{"formula": "ZnFeSiO4", "sg": "Cmcm", "xc": "r2SCAN+U", "volume per atom [Å³/atom]": 10.7}
{"formula": "NaTlSrI4", "sg": "Imma", "xc": "r2SCAN+rVV10", "volume per atom [Å³/atom]": 41.5}
{"formula": "MgPd₅Se", "sg": "No. 123", "xc": "DFT (r2SCAN)", "volume per atom [Å³/atom]": 16.0}
{"formula": "Ni₂Ga", "sg": "No. 194", "xc": "DFT (r2SCAN)", "volume per atom [Å³/atom]": 11.4}
{"formula": "SrMg₂Zn", "sg": "No. 129", "xc": "DFT (r2SCAN)", "volume per atom [Å³/atom]": 27.0}
{"formula": "ScHfRuCu", "sg": "P4mm", "xc": "DFT (r2SCAN)", "volume per atom [Å³/atom]": 16.9}
{"formula": "Ba₆PtAu₂O", "sg": "No. 14", "xc": "DFT (r2SCAN)", "volume per atom [Å³/atom]": 35.2}
{"formula": "Eu₂AlH₇", "sg": "No. 15", "xc": "DFT (r2SCAN)", "volume per atom [Å³/atom]": 11.1}
{"formula": "Cs₅SbO", "sg": "No. 71", "xc": "r2SCAN+rVV10", "volume per atom [Å³/atom]": 41.6}
{"formula": "UOSeI", "sg": "No. 160", "xc": "r2SCAN+rVV10", "volume per atom [Å³/atom]": 23.8}
{"formula": "Fe₇RhN₂", "sg": "No. 225", "xc": "DFT (r2SCAN)", "volume per atom [Å³/atom]": 11.1}
{"formula": "La14MgSn", "sg": "P4/mmm", "xc": "DFT (r2SCAN)", "volume per atom [Å³/atom]": 35.4}